First-principles data

| compound | space group | system | method | remark | result |
|---|---|---|---|---|---|
| hexagonal BN | - | (Be_B–Be_B) defect complex, at the measured lattice, charge +1, spin 3/2, about C1 symmetry, nucleus: Be with 3 N at 1.54 to 1.58 Å, part of the defect, 1.58 Å from the atom with the most spin | HSE06 hybrid DFT | - | ⁹Be Fermi contact parameter 2.24 MHz; dipolar hyperfine coupling constant T of ⁹Be (A∥ = a_iso + 2T) -0.57 MHz; e²qQ/h (⁹Be) 2.41 MHz; EFG asymmetry parameter η 0.26; Voronoi atomic spin population ρ 0.011 electrons; integrated s spin density inside the atomic PAW sphere -0.005 electrons |
| cubic diamond (C) | - | (Be_C–C_i) defect complex, charge -1, spin 1/2, about C1 symmetry, nucleus: Be with 5 C at 1.59 to 1.82 Å, part of the defect, 1.59 Å from the atom with the most spin | PBEsol on HSE06 geometries | this charge is never the stable one | ⁹Be Fermi contact parameter 2.09 MHz; dipolar hyperfine coupling constant T of ⁹Be (A∥ = a_iso + 2T) -0.78 MHz; e²qQ/h (⁹Be) 1.17 MHz; Voronoi atomic spin population ρ 0.014 electrons |
| wurtzite GaN | P63mc | Fe on Ga's site next to interstitial Be, charge +2, spin 5/2, about Cs symmetry, nucleus: Be with 3 N at 1.66 to 1.67 Å and 6 Ga at 2.26 to 2.61 Å, part of the defect, 3.75 Å from the atom with the most spin | HSE06 hybrid DFT | - | ⁹Be Fermi contact parameter -1.10 MHz; dipolar hyperfine coupling constant T of ⁹Be (A∥ = a_iso + 2T) -0.27 MHz; e²qQ/h (⁹Be) 1.81 MHz; EFG asymmetry parameter η 0.08; Voronoi atomic spin population ρ 0.016 electrons; integrated s spin density inside the atomic PAW sphere 0.004 electrons |